Simulation summary

r2SCAN gives the (100) surface of MgV2O6 in C2/c (ending in O over O, V and O, from the bulk band edges) a VBM depth below vacuum of 9.7 eV.

r2SCAN with HSE06 band edges predicts that Fe on Dy's site in Dy3AgGeS7 in P63 (remark: 4f levels left out) has a trap level Et − Ev (−2/−1) of 2.37 eV and a trap depth Ec − Et (−2/−1) of 0.56 eV.

r2SCAN with HSE06 band edges gives Li substituting for Zn in tetragonal ZnGa₂GeN₄ in I-42m (in equilibrium with the phases into which the crystal would decompose) (remark: further charges may be stable) a defect formation energy E^f for a mid-gap Fermi level of 1.26 eV.

r2SCAN with HSE06 band edges predicts that interstitial H in RbPt2S3 in R-3m (in the growth that favours it most) has a defect formation energy E^f for a mid-gap Fermi level of 1.39 eV.

r2SCAN+rVV10 with HSE06 band edges predicts that a vacant Sb site in hexagonal K₆Na₃GaSb₄ in P6₃/mmc (site 2a at 0 0 0) (remark: further charges may be stable) has a no. of unpaired electrons for defect charge +3 of 0.00, a no. of unpaired electrons for defect charge +2 of 1 and a no. of unpaired electrons for defect charge +1 of 0.00.

r2SCAN gives the orthorhombic Zn₂InTaN₄ (110) surface in Pmn2₁ (In-terminated, with N beneath) a perpendicular relaxation of the outermost indium atoms away from the slab's central plane of -0.18 Å.

r2SCAN+U gives the tetragonal TaMo₂O₆ (100) surface in P4₂nm (terminated by 3 O, with TaMo₂ beneath, from the bulk band edges) an electron affinity of 5.3 eV.

RPA+ on r2SCAN's orbitals gives Cl migration by the interstitial mechanism in GaN (wurtzite, charge +1) (remark: this method missed its lab check) a migration energy for three-dimensional diffusion of 1.13 eV.